First-principles data

Within HSE06, Te substituting for Ta in Ta2VO6 (P42/mnm) (25% Te) (remark: not the ground state) is found to have a theoretical energy gap between occupied and unoccupied states of 1.250 eV, a total spin moment per cell of 5 Bohr magnetons and a max. atomic spin moment ms of 2.285 Bohr magnetons.
Within HSE06, a Ta atom occupying a Pd lattice site in cubic palladium diselenide (1 in 8) is found to have a theoretical energy gap between occupied and unoccupied states of 0.000 eV.
An As atom occupying an O lattice site (next to 1 Ti) in Ruddlesden-Popper strontium orthotitanate (I4/mmm, #139) (1 in 20) was studied in HSE06, where its theoretical energy gap between occupied and unoccupied states equals 0.000 eV, its total spin moment per cell equals 1 Bohr magnetons and its max. atomic spin moment ms equals 0.476 Bohr magnetons.
Within GW (G0W0 from HSE06), a Pb atom occupying a Sc lattice site in AlO6ScY2 (R-3, #148) (1 in 4) is found to have a theoretical energy gap between occupied and unoccupied states of 2.095 eV.
A neutral O interstitial in HgZn3Se3Te (P3m1) (32-atom cell) was studied in LDA, where its theoretical energy gap between occupied and unoccupied states equals 0.000 eV.
An In atom occupying a Zr lattice site in Ge2N4Zr (Cc, #9) (16.7% In) was studied in r2SCAN, where its theoretical energy gap between occupied and unoccupied states equals 0.607 eV.
Within HSE06, a Pt atom occupying an Ir lattice site in FeGaIrTi (F-43m, #216) (1 in 8) is found to have a theoretical energy gap between occupied and unoccupied states of 0.000 eV, a total spin moment per cell of 1 Bohr magnetons and a max. atomic spin moment ms of 0.719 Bohr magnetons.
Within HSE06, an Al atom occupying a Hg lattice site in As2Hg (P-3m1, #164) (11.1% Al) is found to have a theoretical energy gap between occupied and unoccupied states of 0.000 eV.
A neutral B vacancy (site 1 of 2) in In2B2PAs3 (Cm) (32-atom cell) was studied in HSE06, where its theoretical energy gap between occupied and unoccupied states equals 0.000 eV.
Within LDA, a P atom occupying a S lattice site (site 3 of 3) in wurtzite-stannite copper zinc tin sulfide (1 in 16) is found to have a theoretical energy gap between occupied and unoccupied states of 0.000 eV.
Cd7HgSe7Te (P3m1) was studied in LDA, where its theoretical energy gap between occupied and unoccupied states equals 0.000 eV.
Within HSE06, a neutral U-on-Cd antisite in UCdO4 (Cmmm) (24-atom cell) is found to have a theoretical energy gap between occupied and unoccupied states of 0.020 eV, a total spin moment per cell of 4 Bohr magnetons and a max. atomic spin moment ms of 1.083 Bohr magnetons.